With DFT-r2SCAN, we obtain for ScInGaCrO6 (space group R3) a heat of formation of -2.50 eV per atom. With DFT-r2SCAN, we obtain for Cs3Ag3As2 (space group R-3m) a heat of formation of -0.45 eV per atom. With DFT-PBEsol, we obtain for LaNiGe (space group P63/mmc) a heat of formation of -0.73 eV per atom. Calculations on In3GaAl2P6 (space group C222) with SevenNet-l3i5 (machine-learned potential) yield a heat of formation of -0.40 eV per atom. Calculations on VPbO2 (space group R-3m) with DFT-r2SCAN yield a heat of formation of -1.84 eV per atom. Calculations on K4ThO4 (space group C2/m) with DFT-PBEsol yield a heat of formation of -2.09 eV per atom. With r²SCAN+rVV10, we obtain for tin monophosphide (SnP) (space group Cmc21) (remark: doubtful: it includes the strain energy of another functional's geometry) a heat of formation of 0.03 eV per atom. Calculations on FeRh2Al (space group P4/mmm) with SCAN+rVV10 (remark: doubtful: it includes the strain energy of another functional's geometry) yield a heat of formation of -0.79 eV per atom. With DFT-HSE06, we obtain for MgAu5P (space group P4/mmm) (remark: doubtful: it includes the strain energy of another functional's geometry) a heat of formation of -0.10 eV per atom. Calculations on Cd5Be3S7Te (space group Cm) with WC (remark: doubtful: it includes the strain energy of another functional's geometry) yield a heat of formation of -0.68 eV per atom. Calculations on MgK2SiTeSe3 (space group Cm) with DFT-PBEsol yield a heat of formation of -0.93 eV per atom. With r²SCAN+rVV10, we obtain for GeCl2F3I (space group Cmce) a heat of formation of -1.54 eV per atom.